First-principles data

crystal; symmetry; system; method; remark; result
NdNi2In; Pmma; -; DFT-r2SCAN; -; "closest Ni–Ni contact distance 2.52 angstrom; shortest Ni–In bond length 2.62 angstrom; shortest Nd–Ni bond length 2.70 angstrom"
AgMg2F5; Cmcm; -; DFT-r2SCAN; -; m_e* 0.58 m₀
CaPtGeO6; P-31c; -; DFT-r2SCAN; -; m_e* 8.10 m₀
SnPdIrMg; F-43m, cubic; -; DFT-r2SCAN; -; "free-carrier plasma frequency 6.45 eV; rms band velocity at the Fermi level 7.50 ×10⁵ m/s; resistivity–mean free path product (ρλ) 9.59 ×10⁻¹⁶ Ω m²"
In₅Zn₃; Cmmm, orthorhombic; -; DFT-r2SCAN; -; "interband ε_2 at 0.5 eV 138; interband ε_2 at 0.75 eV 80; interband ε_2 at 1 eV 51; interband ε_2 at 1.25 eV 30; interband ε_2 at 1.5 eV 23; interband ε_2 at 2 eV 14"
wolframite-type FeVO4; P2/c; -; r2SCAN+U; elastically unstable; "elastic modulus c11 317 GPa; elastic modulus c12 143 GPa; elastic modulus c13 157 GPa; elastic modulus c22 275 GPa; elastic modulus c23 137 GPa; elastic modulus c33 366 GPa"
Zr₃Ba₈Sb₄O₂₄; I4/mmm, tetragonal; -; DFT-r2SCAN; -; V/N 14.7 A^3/atom
Al₁₆Ru₇Sc₆; Fm-3m, cubic; -; DFT-r2SCAN; -; "CIE L* 76; CIE 1976 a* coordinate -2; b* 7; chroma in the CIE L*a*b* colour space 8"
BiSnK; P6₃mc, hexagonal; -; r2SCAN+rVV10; -; "mean Bader basin volume V_Bader of K 24.1 Å^3; mean Bader basin volume V_Bader of Sn 42.1 Å^3; mean Bader basin volume V_Bader of Bi 47.0 Å^3"
AuCrSnSe3; Cmcm; 119Sn Mössbauer spectrum; DFT-r2SCAN; -; "Sn isomer shift relative to CaSnO₃ or SnO₂ 2.97 mm/s; quadrupole splitting (QS) at the Sn site -1.13 mm/s; V_zz(Sn) 12.2 ×10²¹ V/m²; asymmetry parameter η of the Sn EFG tensor 0.86"
SnVTi₂; Ama2, orthorhombic; -; DFT-r2SCAN; -; "mean Bader basin volume V_Bader of Ti 13.3 Å^3; mean Bader basin volume V_Bader of V 16.0 Å^3; mean Bader basin volume V_Bader of Sn 26.8 Å^3"
La2NiGaSe5; Cmc21; -; DFT-r2SCAN; -; "mean Bader charge on lanthanum atoms 1.80 e; mean Bader charge on nickel atoms 0.28 e; mean Bader charge on gallium atoms 1.07 e; mean Bader charge on selenium atoms -0.99 e"